AgFe2Mo3O12(001) slab in P-1, terminated by 2 O over O and FeO, from the bulk band edges
functional: r²SCAN+U
electron affinity: 4.69 eV

La5Gd3O12(01-1) slab in P1, terminated by LaO over O, from the bulk band edges
functional: r²SCAN
electron affinity: 0.47 eV

monoclinic cesium hydrogen sulfate(010) slab, terminated by H over half a plane of O, O and CsS, from the bulk band edges
functional: r²SCAN
electron affinity: 0.23 eV

Nd3CuSnS7(0001) slab in P63, terminated by half a plane of S over Cu, from the bulk band edges
functional: r²SCAN
remark: 4f levels left out
electron affinity: 3.23 eV

Ag2Sn3Se4(110) slab in C2/m, terminated by Sn over AgSe, from the bulk band edges
functional: HSE06
electron affinity: 4.15 eV

tetragonal perovskite lead titanate(100) slab, terminated by TiO2 over PbO, from the bulk band edges
functional: r²SCAN
electron affinity: 3.32 eV

Y6ZnGe2S14 in P3, (10-10) surface, ending in half a plane of Zn over 2 S, from the bulk band edges
functional: r²SCAN
electron affinity: 3.32 eV

Ti3O3N2(110) slab in Cmcm, terminated by 2 N over O, from the bulk band edges
functional: HSE06
electron affinity: 3.96 eV